DFT results

Q: What does LC-ωPBE-D3(BJ)/SMD//B3LYP-D4 give for Si–O bond cleavage in SiH$_{2}$(OSiH$_{3}$)–OSiH$_{3}$ (HSQ cluster model) by HF$_{2}$⁻ in aqueous solution (associative pathway, 3 additional explicit waters, etchant concentration 1 mol/L) (remark: this method missed its lab check)?
A: The Gibbs energy of the reactant complex relative to the separated reactants (25 °C) is 37.5 kJ/mol, the Gibbs energy of the first transition state relative to the separated reactants (Si-F forms, 25 °C) is 49.3 kJ/mol, the Gibbs energy of the intermediate relative to the separated reactants (adduct, 25 °C) is 39.2 kJ/mol, the Gibbs energy of the second transition state relative to the separated reactants (Si-O breaks and H transfer, 25 °C) is 41.5 kJ/mol and the Gibbs energy of the product complex relative to the separated reactants (25 °C) is 15.7 kJ/mol.

Task: estimate the ωB97M-V/SMD//B3LYP-D4 result for the aqueous cleavage of the Si-Ge bond of Si(OSiH3)(GeH3)2-GeH3 (a cluster model of SiGe under its native oxide) by F⁻ (associative pathway, 3 additional explicit waters, etchant concentration 1 mol/L) (remark: this method missed its lab check; ωB97M-V's barriers for Ge and SiGe are far above those from measured etch rates).
Answer: Gibbs energy barrier at 25 °C (largest rise from the reactants or any minimum reached first) 64.5 kJ/mol, log10 of the Eyring rate per bond in s⁻¹ (25 °C, 1 mol/L of etchant) 1.5 and log10 of the second-order Eyring rate constant per bond in L mol⁻¹ s⁻¹ (25 °C, dilute limit) 1.5

Q: What does RPBE//rev-vdW-DF2 give for an adlayer of atomic F on Ru(0001) (1.02 nm² cell) (remark: a forced packing, past saturation)?
A: The mean formation energy per adsorbate (23.6 per nm², against F2(g)) is -1.02 eV.

Task: estimate the harmonic transition-state theory on optB88-vdW//rev-vdW-DF2 result for CH$_{3}$C(CH$_{3}$)NH(ads) → CH$_{3}$C(CH$_{3}$)N(ads) + H(ads) on CoSi(100) with mixed Co/Si termination (remark: the same calculation in rev-vdW-DF2 missed its lab check on barriers).
Answer: log10 of the forward rate constant in s⁻¹ (200 °C) 4.1, log10 of the forward rate constant in s⁻¹ (300 °C) 5.9, log10 of the forward rate constant in s⁻¹ (400 °C) 7.2, log10 of the backward rate constant in s⁻¹ (300 °C, per site at unit coverages) 4.0 and log10 of the reaction probability per collision from the gas (300 °C) 0.0

Q: What does BEEF-vdW on rev-vdW-DF2 geometries give for an ordered monolayer of the silanetriol C12H25F3O3Si (O-H* + R-Si(OH)3 → O-Si(OH)2R* + H2O, R = 12,12,12-trifluorododecyl) on α-cristobalite SiO2(101) with 4.9 single silanols per nm² (4.9 molecules per nm², 2 per cell) (remark: this kind of calculation missed its lab check; such changes were mostly too negative; the silanes aren't cross-linked)?
A: The change in work function on coating (the step in the vacuum level, with no band bending) is 2.10 eV.

Q: What does r2SCAN+rVV10 give for Mg-substituted wurtzite ZnO (33.3% cation-site substitution) (biaxially strained (-1%) (0001) film, single Zn$_{32}$Mg$_{16}$O$_{48}$ SQS, coherent polarization reversal through the layered hexagonal phase) (remark: this method missed its lab check; real films switch at far lower fields)?
A: The intrinsic coercive field from the path's steepest slope (forward) is 29.0 MV/cm and the intrinsic coercive field from the path's steepest slope (backward) is 29.1 MV/cm.

Task: estimate the ωB97M-V/SMD//B3LYP-D4 result for the aqueous cleavage of the Ga-N bond of Ga(OH)2(H2O)-NHGa(OH)2(H2O) (a cluster model of GaN) by oxalic acid (explicit solvation by 3 further H2O, 1 mol dm⁻³ etchant, mechanism in which the metal first coordinates the new ligand) (remark: this method missed its lab check; no saddle was found, so a constrained structure stands in for it; includes the metal's uptake of water; the metal may hold too few waters; forms with a further bridge, which can be much lower, were left out).
Answer: electronic energy of the third transition state relative to the separated reactants (Ga-N breaks) -75.1 kJ/mol

Q: What does LDA give for a (001) superlattice of perovskite SrTiO3 and CaHfO3 (1 and 1 cation planes in turn, stress-free, space group Pc, pseudocubic axes a ≤ b) (remark: not checked against measurements; omits the quantum motion that keeps real SrTiO3 non-polar)?
A: The mean polar displacement of Ti along a is 0.099 Å, the mean polar displacement of Ti along b is 0.099 Å and the mean polar displacement of Ti along c is 0.081 Å.

Task: estimate the HSE06 on r2SCAN geometries result for the antiphase boundary on (110) in gallium monoarsenide (GaAs) [F-43m] (laterally shifted from the ideal geometry, 3% out-of-plane tension, constant-stress work term included) (remark: not checked against measurements).
Answer: fault energy 480 mJ/m²

Q: What does HSE06-D3//r2SCAN+rVV10 give for HF/Si(111):F, with each top-layer Si bonded to a single F (molecular adsorption, coverage 0.87 nm⁻²) (remark: not checked against measurements; an idealized termination)?
A: The adsorption energy (negative if bound) is -0.05 eV.

Q: What does r2SCAN give for an In atom (bonded to 5 O at 2.12 to 2.26 Å) in amorphous ternary oxide containing indium and gallium in a mole ratio of 1 to 1 (undefected host, quenched structure no. 4) (remark: such values missed their lab check, which had only other elements; a learned potential made the glass)?
A: The quadrupole coupling C_Q of ¹¹⁵In is 261 MHz and the field-gradient asymmetry η is 0.67.

Task: estimate the PBE0-D3(BJ)/SMD//B3LYP-D4 result for the aqueous cleavage of the Sb-O bond of Sb(OH)2-OSb(OH)2 (a cluster model of the native oxide of a III-V compound of Sb) by H2O2 (keeping its O-O bond) (associative pathway, 3 additional explicit waters, etchant concentration 1 mol/L) (remark: this method missed its lab check; no saddle was found, so a constrained structure stands in for it).
Answer: Gibbs energy of the second transition state relative to the separated reactants (Sb-O breaks, 25 °C) 29.6 kJ/mol

Task: estimate the optB88-vdW//r2SCAN+rVV10 result for the reaction O-H* + Mo(NtBu)2(NMe2)2 → O-Mo(NtBu)2(NMe2)* + HNMe2 (Mo(NtBu)2(NMe2)2 = bis(tert-butylimido)bis(dimethylamido)molybdenum) at a full inhibitor layer of bis(dimethylamino)dimethylsilane (bound by SiMe2(NMe2)2 + H* → SiC4H12N* + C2H7N; 1.8 per nm²) on amorphous Al2O3 with 7.2 OH per nm² (1.11 nm² cell) (remark: not checked against measurements; an unconfirmed saddle; one patch of a glass that a learned potential made; the slab has a lower form).
Answer: transition-state energy (relative to the separated reactants) 0.28 eV and shift of the transition-state energy by the inhibitor (inhibited less uninhibited surface, each at its best site) 1.56 eV

Q: What does LDA give for calcium- and titanium-codoped wurtzite AlN, with 16.7% and 16.7% of cation sites occupied, respectively (fully relaxed Al$_{32}$Ca$_{8}$Ti$_{8}$N$_{48}$ supercell, one special quasi-random structure)?
A: The static permittivity perpendicular to c (at fixed strain) is 10.64 and the static permittivity along c (at fixed strain) is 13.16.

Q: What does RPBE//r2SCAN+rVV10 give for MoOF4 adsorbed on disordered RuO$_{2}$ on Ru(0001) with an OH density of 3.8 nm⁻² (ruthenium native-oxide model) (1.57 nm² periodic slab model) (remark: not checked against measurements; a structure isn't fully relaxed; its electronic state is in doubt; one patch of a glass that a learned potential made; the reference surface relaxed to a lower form)?
A: The molecular adsorption energy (negative if bound) is -0.28 eV.

Task: estimate the rev-vdW-DF2 result for a single Ag-for-Mo substitution 2.4 Å under the terminating Si plane of Mo$_{3}$Si(110).
Answer: height of Ag above the clean surface's top atoms -2.36 Å, displacement of Ag from the lattice site 0.06 Å, distance from Ag to the nearest Si 2.47 Å, distance from Ag to the nearest Mo 2.61 Å, Bader charge of Ag -0.45 e and largest displacement of a host atom 0.26 Å

Q: What does RPBE give for diffusion of the Al self-interstitial along the coincidence interface of Al3Sc(111) with O-terminated α-quartz SiO2(0001) (commensurate 3:4 interface supercell, rotated 30°, SiO$_{2}$ strained 1.7%/1.7%) (remark: the same calculation in r2SCAN missed its lab check; an idealized interface; a lower structure may exist)?
A: The segregation energy from the same defect in bulk Al3Sc (negative if bound) is -2.51 eV.

Task: estimate the ωB97M-V//ωB97X-D3(BJ) result for C$_{2}$F$_{5}$⁺ formation from gas-phase C$_{2}$HF$_{5}$ (e⁻ + C$_{2}$HF$_{5}$ → C$_{2}$F$_{5}$⁺ + H + 2e⁻) (parent molecule: pentafluoroethane).
Answer: thermochemical threshold energy at 0 K 13.51 eV

Q: What does PBEsol give for the band of the symmetric Mo-O stretch of O bonded to Mo and Zr (mixed with the skeletal bend at Zr bonded to seven O; one mode per cell) at the reacting site after the step O-H* + MoO2Cl2 → O-MoO2Cl* + HCl on hydroxylated (-111)-oriented monoclinic ZrO$_{2}$ surface with 4.5 × 10¹⁴ bridging OH/cm² (slab model with a cell area of 1.3 nm²) (remark: the product may have lower forms)?
A: The mean length of the stretching bonds is 1.759 Å.

Task: estimate the PBEsol result for randomly placed interstitial O atoms in copper dialuminide (CuAl$_{2}$) [I4/mcm] (defect-to-lattice-site ratio 6.2:100).
Answer: density of states at the Fermi level 0.29 states/(eV atom)

Task: estimate the HSE06 on r2SCAN geometries result for Si-doped InAs (F-43m, 6.25% of In sites substituted, 1.1×10²¹ cm⁻³) (periodically repeated neutral impurity, at the pure host's r2SCAN+rVV10 lattice constants, SOC not included) (remark: not checked against measurements).
Answer: band velocity relative to the undoped band's (corrected for the array's band folding, at the Fermi surface) 0.97, spectral weight kept by the unfolded band (at the Fermi surface) 85 %, share of the band on Si (at the Fermi surface) 6.3 % and share of the band on the replaced atom before doping (at the Fermi surface) 3.3 %

Task: estimate the HSE06 + a hydrogenic model with r2SCAN's band mass result for an interstitial hydrogen atom in wurtzite zinc monoxide [P6$_{3}$mc] (remark: the host's gap may be too narrow).
Answer: transition level above valence band (+1/0) 2.51 eV and transition level below conduction band (+1/0) 0.03 eV
Experiment gives ZnO (P63mc) a defect level below the conduction band of 30 meV (for H, donor, interstitial, EPR) and a defect level below the conduction band of 0.037 eV (for H, donor, interstitial H, first of two listed values, photoluminescence).

Task: estimate the ωB97M-V//ωB97X-D3(BJ) result for the gas-phase dissociation of the weakly bound complex GaH$_{3}$(NH$_{3}$)⁻ into GaH$_{2}$(NH$_{3}$) and H⁻ (remark: not checked against measurements; the ion is at best metastable; a dipole-bound anion wouldn't show in this basis).
Answer: dissociation energy at 0 K 2.45 eV

Task: estimate the DD-PBE0 result for a-In-Ga-Zn-O (In:Ga:Zn = 1:4:1) containing an O_i defect (at a site where it rests at charge 0 as a peroxide ion, with O bonded to Ga at 1.84 Å, Zn at 2.04 Å, and O bonded to In at 2.22 Å, Ga at 2.28 Å, Fermi level at the conduction band minimum, against ½O2) (remark: a learned potential made the glass; not checked against measurements, and a related check on crystals missed; a single hole may be bound too weakly; one site in one model; includes a lasting rearrangement of the glass; a lower form of another sort isn't counted).
Answer: formation energy (charge -1) -0.28 eV

Task: estimate the harmonic transition-state theory on rev-vdW-DF2 result for CH$_{3}$NCCH$_{2}$* → CH$_{3}$N* + CH$_{2}$C* on Al/Sc-terminated Al$_{3}$Sc(111) (remark: this method missed its lab check on barriers).
Answer: log10 of the forward rate constant in s⁻¹ (200 °C) 3.5, log10 of the forward rate constant in s⁻¹ (300 °C) 5.2, log10 of the forward rate constant in s⁻¹ (400 °C) 6.5, log10 of the backward rate constant in s⁻¹ (300 °C, per site at unit coverages) -0.3 and log10 of the reaction probability per collision from the gas (300 °C) 0.0

Task: estimate the optB88-vdW//rev-vdW-DF2 result for SiClI$_{2}$ adsorbed on Si-terminated t-MoSi$_{2}$(112) (remark: the same calculation in rev-vdW-DF2 missed its lab check).
Answer: formation energy (against HCl(g), SiH4(g), HI(g) and H2(g)) -3.60 eV

Task: estimate the r2SCAN+rVV10 result for the reaction O-H* + Mo(C6H6)2 → O-Mo(C6H6)(C6H6·H)* on β-Si3N4(0001) with 6.0 OH and 6.0 NH per nm² (1.50 nm² cell) (remark: this method missed its lab check on barriers; a lower path may exist; the slab has a lower form).
Answer: activation barrier (from the adsorbed state) 1.58 eV

Task: estimate the DD-PBE0 on HSE06 geometries result for a defect pair of the carbon self-interstitial and arsenic on the silicon site in 4H-carborundum [P6$_{3}$mc] (4H polytype, charge 0, spin 1/2, on the hexagonal site of Si, about Cs symmetry, nucleus: Si with 5 C at 1.91 to 2.10 Å, 1.98 Å from the atom with the most spin) (remark: the isotropic part lacks core polarization).
Answer: isotropic ²⁹Si hyperfine coupling a 12.3 MHz and axial ²⁹Si hyperfine coupling b (A∥ = a + 2b) 0.40 MHz

Q: What does RPBE//rev-vdW-DF2 give for the reaction Ir(cod)(Cp)* → Ir(cyclo[CCH2CH2CHCHCH2CH2CH])(Cp)* + H* on Ir(211) (cod: 1,5-cyclooctadiene) (remark: this method puts whole depositions too far uphill)?
A: The reaction energy (each species adsorbed separately) is -2.40 eV.

Task: estimate the r2SCAN with HSE06 band edges result for an interstitial iron atom in ordered In$_{0.125}$Al$_{0.875}$N [Cm] (ordered alloy, chemical potentials referenced to the elemental phases) (remark: a lower state may be missing; not checked against measurements).
Answer: formation energy with Fermi level in mid gap 4.82 eV and most stable charge with Fermi level in mid gap 2 e

Task: estimate the PBEsol ΔSCF on HSE06 geometries result for a Si atom (bonded to 3 O at 1.73 to 1.74 Å; 1.8 Å from the defect's centre; 3.2 Å into the amorphous SiO2 from the interface) at an O vacancy (charge -2; 3.1 Å into the amorphous SiO2 from the interface) in a stack of amorphous HfO$_{2}$ film on amorphous SiO$_{2}$ (remark: atoms' shifts narrowly missed their lab check; one small model of the interface; the frozen core made Si's shifts 12% too large in test molecules; not converged with the cell's size).
Answer: core-level Si 2p binding-energy shift (relative to the same atom without the defect) -3.82 eV and initial-state part of the Si 2p shift (relative to the same atom without the defect) -3.10 eV

Task: estimate the HSE06 result for interstitial hydrogen close to the interface between pseudomorphic Al$_{0.25}$Ga$_{0.75}$N and GaN(0001) (2.5 Å inside GaN from interface 2, where its N face (000-1) meets Al$_{0.25}$Ga$_{0.75}$N, charge +1 geometry bonded to 1 N, charge -1 geometry bonded to 3 Ga) (remark: one site in one model; shallow levels aren't counted).
Answer: stable charge with the Fermi level at the VBM of GaN 1 e and stable charge with the Fermi level at the CBM of GaN -1 e